Simulation summary

Q: What does r2SCAN+rVV10 give for Ni2In-type Rb2S (P63/mmc)?
A: The energy separation between the two highest valence bands is 0.32 eV.

Q: What does r2SCAN+rVV10 give for Ba2CaSb2 (Ibam)?
A: The energy separation between the two highest valence bands is 0.33 eV.

Task: estimate the r2SCAN result for Zn2TiO4 (Fd-3m, No. 227).
Answer: energy separation between the two highest valence bands 0.00 eV

Q: What does r2SCAN+rVV10 give for Rb5SbO4Cl2 (Amm2, No. 38)?
A: The energy separation between the two highest valence bands is 0.02 eV.

Q: What does r2SCAN give for La3As2O7Br (P42/mnm)?
A: The energy separation between the two highest valence bands is 0.22 eV.

Task: estimate the r2SCAN+rVV10 result for Rb2TaSCl5 (I4mm, No. 107).
Answer: energy separation between the two highest valence bands 0.00 eV

Task: estimate the r2SCAN result for monoclinic perovskite BiScO3.
Answer: energy separation between the two highest valence bands 0.01 eV

Task: estimate the r2SCAN+rVV10 result for SrSn2Se4 (Pnma).
Answer: energy separation between the two highest valence bands 0.00 eV

Q: What does r2SCAN give for Hg(OH)F (P212121, No. 19)?
A: The energy separation between the two highest valence bands is 0.00 eV.

Task: estimate the r2SCAN+rVV10 result for CClF3 (Cmc21, No. 36).
Answer: energy separation between the two highest valence bands 0.00 eV

Q: What does r2SCAN+rVV10 give for MgTe (Fm-3m, No. 225)?
A: The energy separation between the two highest valence bands is 0.00 eV.

Task: estimate the r2SCAN+rVV10 result for KMgInP2 (C2/m, No. 12).
Answer: energy separation between the two highest valence bands 0.00 eV

Task: estimate the r2SCAN result for Ca2VN3 (C2/c, No. 15).
Answer: energy separation between the two highest valence bands 0.04 eV

Q: What does r2SCAN give for BaMgZnO3 (Cmcm, No. 63)?
A: The energy separation between the two highest valence bands is 0.05 eV.

Task: estimate the r2SCAN+rVV10 result for FrRbH2 (P4/mmm, No. 123).
Answer: energy separation between the two highest valence bands 0.31 eV

Q: What does r2SCAN give for Rb2Ga2As2O7 (P-3m1, No. 164)?
A: The energy separation between the two highest valence bands is 0.00 eV.